Computed values

DFT (r2SCAN) run on B1 strontium monosulfide finished: ΔHf = -2.47 eV atom⁻¹; vs measured: formation enthalpy -2.448 eV/atom (298 K)
HSE12s run on Mn2La3N5 (Immm), (010) surface plane, 3.7 Å thick layer (remark: not the ground state) finished: largest local magnetic moment (spin contribution) = 3.296 μ_B
DFT (PBEsol) run on Sc6CN2 (C2/m), (100) surface plane, 6.9 Å thick layer finished: density of electronic states g(E) within roughly 0.2 eV on either side of the Fermi level = 0.884 states/eV per atom
hybrid DFT (HSE06) run on Cu2Sn3, (0001) film, about 13 Å thick, with Al for the outermost Sn finished: work function = 4.15 eV
OFR2 run on InPdBa (C2/m) (remark: doubtful: it includes the strain energy of another functional's geometry) finished: ΔHf = -0.64 eV atom⁻¹
DFT (r2SCAN) run on BiAu3Pd12 (P4/mmm), substitutional lithium on the palladium site (Li_Pd) (site 3 of 5), substitution level 1/24 finished: energy of substitution = -1.12 eV
DFT (PBEsol) run on ZnPt2RhSc4 (R-3m), (10-10) surface plane, 4.0 Å thick layer finished: calculated electronic band gap = 0.00 eV
DFT (r2SCAN) run on Al3Cu2Co (P3m1) finished: density of electronic states g(E) within roughly 0.2 eV on either side of the Fermi level = 0.415 states/eV per atom, spin polarization around the Fermi energy = -20.74 %, largest local magnetic moment (spin contribution) = 1.056 μ_B
DFT (r2SCAN) run on Ga3AuCa4 (Pmm2), neutral calcium vacancy (V_Ca) (next to 4 Au and 3 Ga), simulation box of 32 atoms finished: density of electronic states g(E) within roughly 0.4 eV on either side of the Fermi level = 0.524 states/eV per atom
MACE-MPA-0 (machine-learned potential) run on Sc5Se4S (I4/m), Te substituting for Se, 1 in 12 finished: energy of substitution = 1.10 eV
DFT (LDA) run on PtMo2Ti3 (P4/mmm), (110) surface plane, 8.9 Å thick layer finished: work function = 4.26 eV
DFT (PBEsol) run on Fe5TaTi4 (P4/mmm) (remark: doubtful) finished: spin polarization around the Fermi energy = 48.78 %
DFT (r2SCAN) run on RbGaCr2O8 (C2/m, no. 12), K-for-Rb substitution, 1 out of 4 finished: energy of substitution = 0.10 eV
SevenNet-0 (machine-learned potential) run on Ga3AlBi4O12 (P2) finished: K0 = 79 GPa
DFT (PBEsol) run on Mg7Sn (I4/mmm), (100) surface, 6.7 Å film finished: calculated electronic band gap = 0.00 eV
DFT (r2SCAN) run on Pt2USi2 (Fmmm) (remark: doubtful: it relaxed to a cell whose proportions differ from the given one's by over 8%) finished: largest local magnetic moment (spin contribution) = 2.379 μ_B; vs measured: Pt2USi2 (P4/nmm): ordered moment 1.67 μB (for U)
DFT (r2SCAN) run on Al3ZnTi2 (P2/m) finished: density of electronic states g(E) within roughly 0.4 eV on either side of the Fermi level = 0.461 states/eV per atom
DFT (r2SCAN) run on Nb2Ta5 (I4/mmm), (001) surface plane, 11.5 Å thick layer finished: E_surf = 2.42 J/m2
MACE-MPA-0 (machine-learned potential) run on WTaZrHfSi2 (Pmn21) finished: Hill-averaged shear modulus GH = 107.0 GPa, VRH Young's modulus = 271.7 GPa, frequency of the highest optical mode at Γ in the computed cell = 374.1 1/cm, Hf2TaWSi2–Zr2TaWSi2 mixing energy (Pmn21 endmembers as reference) = 0.082 meV per atom, isotropic Poisson ratio (VRH) = 0.269, vL (polycrystal) = 5.518 km s⁻¹
HSE12s run on Hf10Ge7 (P-31m), neutral Hf vacancy (site 2 of 3), 34-atom cell finished: density of electronic states g(E) within roughly 0.4 eV on either side of the Fermi level = 0.478 states/eV per atom
r2SCAN+D4 run on In5N3As2 (R-3m), (11-20) surface plane, 3.5 Å thick layer finished: IP = 5.19 eV
DFT (r2SCAN) run on Rh3Nb2Ta (P4/mmm), substitutional hafnium on the tantalum site (Hf_Ta), substitution level 1/4 finished: energy of substitution = -0.22 eV
N12-SX run on TlHgCsCl6 (P312), (11-20) surface plane, 3.4 Å thick layer finished: EA = 3.76 eV
DFT (PBEsol) run on Mg2Cd3S4Te (R3m), (11-20) surface, 6.3 Å film finished: calculated electronic band gap = 1.88 eV
PET-OMAD-S (machine-learned potential) run on Zn2AgLa (Fm-3m), substitutional aluminum on the zinc site (Al_Zn), substitution level 1/16 finished: energy of substitution = -0.12 eV
r2SCAN+rVV10 run on IrScY (Pnma), (001) surface plane, 17.1 Å thick layer finished: work function = 3.14 eV
hybrid DFT (HSE06) run on Al3CuLa (Fmm2) finished: calculated electronic band gap = 0.00 eV
DFT (r2SCAN) run on Ag4SbSe4 (C2/m), (110) surface plane, 7.4 Å thick layer (remark: doubtful: the gap is so narrow that the bands may be crossed or inverted) finished: calculated electronic band gap = 0.09 eV
DFT (PBEsol) run on PdRb2Cl3I (Amm2), (110) surface plane, 10.3 Å thick layer finished: IP = 5.07 eV
DFT (r2SCAN) run on IrLaGe (P63/mmc), (11-20) surface plane, 8.5 Å thick layer finished: density of electronic states g(E) within roughly 0.2 eV on either side of the Fermi level = 0.553 states/eV per atom
TASK run on In2Al4P5Sb (P3m1), neutral Al interstitial, 36-atom cell (remark: doubtful: the moment doesn't fit the electron count, so bands are partly filled on this k-mesh) finished: net spin magnetisation per cell = 0.556 μ_B, largest local magnetic moment (spin contribution) = 0.061 μ_B
r2SCAN+rVV10 run on CoCaSi (P4/nmm), substitutional manganese on the cobalt site (Mn_Co), substitution level 1/8 finished: energy of substitution = 0.77 eV